Compound; Theory; Remark; Cu d-band center relative to E_F, topmost layer [eV]; Zn d-band center relative to E_F, topmost layer [eV]
Zn-alloyed Cu(111), with a top-layer Zn fraction of 0.25; r2SCAN+rVV10; the added element's arrangement is assumed; -2.75; -7.20